First-principles data

[LAK on r²SCAN geometries] amorphous InGaZnO4 quenched at 270 K/ps, Ga atom (bonded to 4 O; to 5 O without the defect; 2.23 Å from the defect) at an O vacancy holding two H (charge 0; as two H on metals; the missing O was bonded to 2 Ga and 1 Zn; nearest metals Zn at 1.8 Å, Ga at 2.0 Å, Ga at 2.2 Å, In at 3.6 Å and Zn at 3.7 Å) (remark: such values missed their lab check; a learned potential made the glass; includes a lasting rearrangement of the glass): nuclear quadrupole coupling constant C_Q of ⁷¹Ga = 29.3 MHz